Task: estimate the r2SCAN result for Cu on the Nb site in cubic niobium-tin (substitution level 1/24).
Answer: a 5.290 Å, average distance from the impurity site to the 14 nearest atoms 3.088 Å and ΔV_atom/V_atom -0.828 %

Q: What does r2SCAN give for Nb substituting for Zr in ZrWTi3C5 [R3m] (1 in 4)?
A: The density of states N(E) averaged over approximately EF ± 0.4 eV is 0.260 states/eV per atom.